First-principles data

Compound & Space group & System & Functional & Remark & Result \\
\hline
Zr$_3$Lu & P4/mmm, #123 & - & r2SCAN+SOC & - & formation energy 0.08 eV/atom \\
IrNiSi2 & Pmc21 & - & r2SCAN-L & - & formation energy -0.52 eV/atom \\
GaAgIrTi & F$\bar{4}$3m, #216 & on the lattice of TiIrCuGa & r2SCAN & - & calculated band gap 0.00 eV \\
Ni3Al2Bi & P-6m2 & - & PBEsol & without LO-TO splitting & highest zone-center phonon frequency 312 cm-1 \\
VMo3N4 & P-6m2 & +2.4% shear strain between [0001] and [1-100] & r2SCAN & - & mean distance to the nearest neighbour 2.096 Å; shortest distance from Mo to its first shell of neighbours 2.100 Å; longest distance from Mo to its first shell of neighbours 2.260 Å \\
AlCoPtTi & F$\bar{4}$3m, #216 & - & PBEsol+SOC & not the ground state & net magnetic moment 0.41 μB/atom \\
ferroelectric orthorhombic HfO$_2$ & - & +3.6% shear strain between [100] and [010] & PET-OMat-S (machine-learned potential) & - & energy relative to the unstrained cell 5.576 meV/atom; shear stress 4.411 GPa \\
Zn$_2$GeSiSb$_3$As & P1, #1 & - & HSE06 & - & calculated band gap 0.68 eV \\
Sr7CaN4 & R3m & - & PET-MAD-S 1.6 (machine-learned potential) & - & shear modulus (Hill average) 11.04 GPa; Young's modulus (Hill average) 29.25 GPa; elastic constant C11 75.88 GPa; elastic constant C12 20.73 GPa; elastic constant C13 12.04 GPa; elastic constant C33 32.24 GPa \\
ZnAgCa$_4$ & P4/mmm, #123 & - & PBEsol & - & volume 29.2 Å³/atom \\
Ti$_4$S$_5$ & I4/m, #87 & - & AM05 & - & density of states within about 0.2 eV of the Fermi level 0.795 states/eV per atom \\
Hg$_3$Cd$_3$Se$_5$Te & P3m1, #156 & -1% biaxial strain in the (10-10) plane & Stillinger-Weber (force field) & - & lowest optical phonon at the zone centre (negative if imaginary) 24.83 cm⁻¹ \\
Sn$_2$TeSe$_4$S$_2$ & C2, #5 & - & r2SCAN+rVV10 & - & calculated smallest direct gap 1.431 eV \\
In$_2$Ga$_2$As$_3$Sb & Fmm2, #42 & - & HSE06 & - & mean electron effective mass 0.03 m_e \\
KRbS$_5$ & Cm, #8 & at 1.5 GPa & MACE-MPA-0 (machine-learned potential) & - & volume 29.1 Å³/atom \\
Ti$_2$Zr$_3$Mg & P4/mmm, #123 & - & HSE06 & - & volume 21.3 Å³/atom \\
MgYNi4 & F-43m & - & PET-OMat-S (machine-learned potential) & - & formation energy -0.40 eV/atom \\
L11 CuPt & - & - & WC & - & density of states within about 0.2 eV of the Fermi level 0.436 states/eV per atom; mean Fermi velocity 7.266 10⁵ m/s; Drude plasma energy (mean over directions) 6.918 eV; Drude plasma energy (in the basal plane) 7.744 eV; Drude plasma energy (along c) 4.861 eV; resistivity times mean free path, ρλ (mean over directions) 8.346 10⁻¹⁶ Ω m² \\
Mg4HgSe2Te3 & Imm2 & - & HSEsol & - & transverse speed of sound in a polycrystal 1.770 km/s; elastic Debye temperature 190.4 K \\
B$_4$PAs$_2$Sb & Pmm2, #25 & -0.5% biaxial strain in the (100) plane & PBEsol & - & calculated smallest direct gap 0.482 eV \\
TiClI$_3$ & P6$_3$mc, #186 & - & rVV10 & - & volume 39.7 Å³/atom \\
CsCl-type AlPd & - & +2.25% shear strain between [110] and [001] & AM05 & without LO-TO splitting & highest zone-center phonon frequency 259 cm-1 \\
AlZnAsS & R3m, #160 & - & mBEEF & doubtful: the cell isn't fully relaxed & formation energy -0.78 eV/atom \\
AlLa$_2$Mg & Fm$\bar{3}$m, #225 & on the lattice of MgY2Al & PET-OMAD-S (machine-learned potential) & without LO-TO splitting & highest zone-center phonon frequency 241 cm-1 \\